First-principles data

Calculations on Mn₆C (#162) with MACE-MPA-0 (machine-learned potential) yield a lowest zone-centre optic mode frequency (negative when imaginary) of 109.0 cm-1.

With GGA-PBEsol, we obtain for Ti₈Re (#139) a lowest zone-centre optic mode frequency (negative when imaginary) of -91.78 cm-1.